DFT results

1. NiBO3 (C2/c): r2SCAN+rVV10 formation energy -1.80 eV/atom
2. rock-salt barium telluride: PBE net magnetic moment μ 0.00 Bohr magnetons per atom
3. HoAu3 (C2/m): PBE theoretical density 15.69 g/cc, signed distance to the hull of all other phases (positive above) 14 meV/atom, total density of states (TDOS) at E_F 0.35 per eV per atom
4. MnBe2 (Fd-3m): PBE maximum local moment m_max 1.35 μB, net magnetization 0.00 T, magnitude of the spin polarisation of the Fermi-level density of states 0.0 %, ferromagnetic stabilization energy relative to the lowest competing magnetic order -1 meV per magnetic atom
5. NaSiB5 (P4mm): r2SCAN+rVV10 net magnetic moment μ 0.00 Bohr magnetons per atom
6. Rb2SeCl6 (Fm-3m): HSE06 computed smallest direct band-gap energy E_g,dir 3.46 eV
7. GeH3Cl (chlorogermane) (Cmc21): r2SCAN+D4 net magnetic moment μ 0.00 Bohr magnetons per atom
8. ScSiTe3 (R-3): vdW-DF3-opt2 formation energy -0.67 eV/atom